compound	case	method	remark	log10(k_des/s⁻¹) at 200 °C	log10(k_des/s⁻¹) at 300 °C	log10(k_des/s⁻¹) at 400 °C
cyclo-C(CH2CH3)CH2CH2CH2CH_ads at the Rh(111) surface	-	detailed balance with unit sticking on rev-vdW-DF2	this method missed its lab check on binding energies	2.6	5.3	7.1
adsorbed AlClI2 on Al/Sc-terminated Al3Sc(111)	-	detailed balance with unit sticking on optB88-vdW//rev-vdW-DF2	the same calculation in rev-vdW-DF2 missed its lab check on binding energies	-7.2	-3.1	-0.2
CH3OH/Mo5Si3(110) (Si-terminated)	-	detailed balance with unit sticking on r²SCAN+rVV10//rev-vdW-DF2	the same calculation in rev-vdW-DF2 missed its lab check on binding energies	9.2	10.4	11.3
surface-bound Al(CH3CH(CH2)CH3)2(acac) on IrAl(110) terminated by both aluminum and iridium atoms	acac: acetylacetonate	detailed balance with unit sticking on r²SCAN+rVV10//rev-vdW-DF2	the same calculation in rev-vdW-DF2 missed its lab check on binding energies	-2.7	1.6	4.6
adsorbed Si2H6 on Si-terminated tetragonal MoSi2(112)	-	detailed balance with unit sticking on optB88-vdW//rev-vdW-DF2	the same calculation in rev-vdW-DF2 missed its lab check on binding energies	10.7	11.3	11.8
adsorbed AlCl2I on Al/Rh-terminated RhAl(110)	-	detailed balance with unit sticking on r²SCAN+rVV10//rev-vdW-DF2	the same calculation in rev-vdW-DF2 missed its lab check on binding energies; a pose with a barely broken bond is lower; some starts fell apart, so it may be short-lived	-10.7	-6.0	-2.7
HN(CH3)2 adsorbate on an ε-TaN(10-11) slab with N termination	-	detailed balance with unit sticking on optB88-vdW//rev-vdW-DF2	the same calculation in rev-vdW-DF2 missed its lab check on binding energies	-3.4	0.0	2.5
Al(CH3CH(CH2)CH3)2(CH2CHCH2) adsorbed on Al/Co-terminated CoAl(110)	-	detailed balance with unit sticking on r²SCAN+rVV10//rev-vdW-DF2	the same calculation in rev-vdW-DF2 missed its lab check on binding energies; a bond is so stretched that an adsorbate may be little more than its pieces; the program warned about an electronic state; some starts fell apart, so it may be short-lived; the slab's lower magnetic state isn't used	-17.5	-11.0	-6.5
BHCl2(ads) on Mo(321)	-	detailed balance with unit sticking on RPBE//rev-vdW-DF2	the same calculation in rev-vdW-DF2 missed its lab check on binding energies; some starts fell apart, so it may be short-lived	2.5	5.0	6.8
CH3CHCH2 on CsCl-structured RuSi(110), mixed Ru/Si termination	-	detailed balance with unit sticking on r²SCAN+rVV10//rev-vdW-DF2	the same calculation in rev-vdW-DF2 missed its lab check on binding energies	7.1	8.8	10.0
surface-bound HCHO on silicon-terminated C54-TiSi2(111)	-	detailed balance with unit sticking on rev-vdW-DF2	this method missed its lab check on binding energies	1.9	4.6	6.4
cyclo-CH(CH2CH3)CH2CH2CH2CH2_ads at the Ru(10-15) surface	-	detailed balance with unit sticking on r²SCAN+rVV10//rev-vdW-DF2	the same calculation in rev-vdW-DF2 missed its lab check on binding energies	2.4	5.0	6.7
Hhfac adsorbed on Ir(211)	Hhfac: hexafluoroacetylacetone (enol)	detailed balance with unit sticking on RPBE//rev-vdW-DF2	the same calculation in rev-vdW-DF2 missed its lab check on binding energies	11.4	12.7	13.6
Co(CO)4(ads) on Co(0001)	-	detailed balance with unit sticking on r²SCAN+rVV10//rev-vdW-DF2	the same calculation in rev-vdW-DF2 missed its lab check on binding energies; a ligand is bound by another atom than usual; its magnetic state may differ from rev-vdW-DF2's	-17.2	-10.7	-6.2
AlH2F/RuAl(100) (Al-terminated)	-	detailed balance with unit sticking on optB88-vdW//rev-vdW-DF2	the same calculation in rev-vdW-DF2 missed its lab check on binding energies	-6.9	-2.7	0.3
CH3Cl(ads) on β-Mo2N(001) (Mo/N-term.)	-	detailed balance with unit sticking on r²SCAN+rVV10//rev-vdW-DF2	the same calculation in rev-vdW-DF2 missed its lab check on binding energies	6.7	8.1	9.0